GdTi0.25Fe0.75O3 (Pnma), random alloy
functional: r2SCAN+U
average sphere-integrated spin moment magnitude per Gd atom: 6.85 Bohr magnetons
average sphere-integrated spin moment magnitude per Fe atom: 3.73 Bohr magnetons

Co2Mn0.5Zr0.5Sn (Fm-3m, #225), random solid solution
functional: r2SCAN meta-GGA
average sphere-integrated spin moment magnitude per Co atom: 1.08 Bohr magnetons
average sphere-integrated spin moment magnitude per Mn atom: 3.56 Bohr magnetons
average sphere-integrated spin moment magnitude per Zr atom: 0.20 Bohr magnetons